DFT results

stannite-type CuZn2InS4, holes by r2SCAN with spin–orbit coupling (remark: The undoped crystal's own electrons and holes change the coefficient by 10 μV/K or more up to 10¹⁸ per cm³ at 900 K, and the second set's often at heavier doping and lower temperature too. Those values hang on the gap, and on giving electrons and holes the same relaxation time. r2SCAN usually makes a gap too narrow. HSE06 gives these bands a gap of 2.04 eV) -> absolute Seebeck coefficient S(T = 300 K) at doping level N = 1e+18 cm⁻³ 610 uV/K, absolute Seebeck coefficient S(T = 300 K) at doping level N = 1e+19 cm⁻³ 414 uV/K, absolute Seebeck coefficient S(T = 300 K) at doping level N = 1e+20 cm⁻³ 231 uV/K, absolute Seebeck coefficient S(T = 300 K) at doping level N = 1e+21 cm⁻³ 98 uV/K
Sr5P3F (P63/mcm, #193), holes by HSE06 with spin–orbit coupling -> absolute Seebeck coefficient S(T = 300 K) at doping level N = 1e+18 cm⁻³ 323 uV/K, absolute Seebeck coefficient S(T = 300 K) at doping level N = 1e+19 cm⁻³ 145 uV/K, absolute Seebeck coefficient S(T = 300 K) at doping level N = 1e+20 cm⁻³ 41 uV/K
K2Sn(OH)6 (R-3, #148), holes by HSE06 with spin–orbit coupling (remark: The holes are so heavy that they may hop rather than move in bands, which the calculation assumes) -> absolute Seebeck coefficient S(T = 300 K) at doping level N = 1e+18 cm⁻³ 779 uV/K, absolute Seebeck coefficient S(T = 300 K) at doping level N = 1e+19 cm⁻³ 581 uV/K, absolute Seebeck coefficient S(T = 300 K) at doping level N = 1e+20 cm⁻³ 383 uV/K, absolute Seebeck coefficient S(T = 300 K) at doping level N = 1e+21 cm⁻³ 191 uV/K
CsAu3Se2 (P-3m1, #164), conduction-band electrons by r2SCAN with spin–orbit coupling -> absolute Seebeck coefficient S(T = 300 K) at doping level N = 1e+18 cm⁻³ -515 uV/K, absolute Seebeck coefficient S(T = 300 K) at doping level N = 1e+19 cm⁻³ -320 uV/K, absolute Seebeck coefficient S(T = 300 K) at doping level N = 1e+20 cm⁻³ -145 uV/K, absolute Seebeck coefficient S(T = 300 K) at doping level N = 1e+21 cm⁻³ -52 uV/K
Ba2LaInO5 (Cmc21, #36), conduction-band electrons by r2SCAN with spin–orbit coupling -> absolute Seebeck coefficient S(T = 300 K) at doping level N = 1e+18 cm⁻³ -386 uV/K, absolute Seebeck coefficient S(T = 300 K) at doping level N = 1e+19 cm⁻³ -198 uV/K, absolute Seebeck coefficient S(T = 300 K) at doping level N = 1e+20 cm⁻³ -62 uV/K
Sr2Sn3O8 (C2/m, #12), holes by r2SCAN with spin–orbit coupling (remark: The holes are so heavy that they may hop rather than move in bands, which the calculation assumes) -> absolute Seebeck coefficient S(T = 300 K) at doping level N = 1e+18 cm⁻³ 753 uV/K, absolute Seebeck coefficient S(T = 300 K) at doping level N = 1e+19 cm⁻³ 554 uV/K, absolute Seebeck coefficient S(T = 300 K) at doping level N = 1e+20 cm⁻³ 356 uV/K, absolute Seebeck coefficient S(T = 300 K) at doping level N = 1e+21 cm⁻³ 163 uV/K
Rb2(N3)I (P4/mbm, #127), holes by HSE06 with spin–orbit coupling -> absolute Seebeck coefficient S(T = 300 K) at doping level N = 1e+18 cm⁻³ 638 uV/K, absolute Seebeck coefficient S(T = 300 K) at doping level N = 1e+19 cm⁻³ 441 uV/K, absolute Seebeck coefficient S(T = 300 K) at doping level N = 1e+20 cm⁻³ 257 uV/K, absolute Seebeck coefficient S(T = 300 K) at doping level N = 1e+21 cm⁻³ 139 uV/K
SrTa2O6 (C2/m), electrons by HSE06 with spin–orbit coupling -> absolute Seebeck coefficient S(T = 300 K) at doping level N = 1e+18 cm⁻³ -560 uV/K, absolute Seebeck coefficient S(T = 300 K) at doping level N = 1e+19 cm⁻³ -364 uV/K, absolute Seebeck coefficient S(T = 300 K) at doping level N = 1e+20 cm⁻³ -179 uV/K, absolute Seebeck coefficient S(T = 300 K) at doping level N = 1e+21 cm⁻³ -83 uV/K
Ga2Ge2O7 (C2/m), holes by r2SCAN with spin–orbit coupling -> absolute Seebeck coefficient S(T = 300 K) at doping level N = 1e+18 cm⁻³ 706 uV/K, absolute Seebeck coefficient S(T = 300 K) at doping level N = 1e+19 cm⁻³ 508 uV/K, absolute Seebeck coefficient S(T = 300 K) at doping level N = 1e+20 cm⁻³ 316 uV/K, absolute Seebeck coefficient S(T = 300 K) at doping level N = 1e+21 cm⁻³ 159 uV/K
BaGeOF4 (Pbcm), holes by r2SCAN with spin–orbit coupling -> absolute Seebeck coefficient S(T = 300 K) at doping level N = 1e+18 cm⁻³ 712 uV/K, absolute Seebeck coefficient S(T = 300 K) at doping level N = 1e+19 cm⁻³ 514 uV/K, absolute Seebeck coefficient S(T = 300 K) at doping level N = 1e+20 cm⁻³ 315 uV/K, absolute Seebeck coefficient S(T = 300 K) at doping level N = 1e+21 cm⁻³ 112 uV/K
SrTa2O3(PO4)2 (R-3m, #166), conduction-band electrons by HSE06 with spin–orbit coupling -> absolute Seebeck coefficient S(T = 300 K) at doping level N = 1e+18 cm⁻³ -498 uV/K, absolute Seebeck coefficient S(T = 300 K) at doping level N = 1e+19 cm⁻³ -302 uV/K, absolute Seebeck coefficient S(T = 300 K) at doping level N = 1e+20 cm⁻³ -125 uV/K, absolute Seebeck coefficient S(T = 300 K) at doping level N = 1e+21 cm⁻³ -76 uV/K
Ga2AlAsTe3 (Cm, #8), conduction-band electrons by r2SCAN with spin–orbit coupling (remark: The undoped crystal's own electrons and holes change the coefficient by 10 μV/K or more up to 10¹⁸ per cm³ at 600 K and up to 10¹⁹ at 900 K, and the second set's often at heavier doping and lower temperature too. Those values hang on the gap, and on giving electrons and holes the same relaxation time. r2SCAN usually makes a gap too narrow. HSE06 gives these bands a gap of 0.75 eV) -> absolute Seebeck coefficient S(T = 300 K) at doping level N = 1e+18 cm⁻³ -435 uV/K, absolute Seebeck coefficient S(T = 300 K) at doping level N = 1e+19 cm⁻³ -247 uV/K, absolute Seebeck coefficient S(T = 300 K) at doping level N = 1e+20 cm⁻³ -104 uV/K, absolute Seebeck coefficient S(T = 300 K) at doping level N = 1e+21 cm⁻³ -31 uV/K